When tetraisopropoxohafnium adsorbed on a full inhibitor layer of aniline (bound by aniline + OH* → C6H6N* + H2O; 4.2 per nm²), less one molecule per cell, on OH-terminated amorphous HfO2 (6.7 OH nm⁻²) (1.19 nm² cell) is calculated with HSE06-D3(BJ)//r2SCAN+rVV10 (remark: not checked against measurements; crowded by its periodic images; one patch of a glass that a learned potential made), the molecular adsorption energy (negative if bound) is -1.15 eV.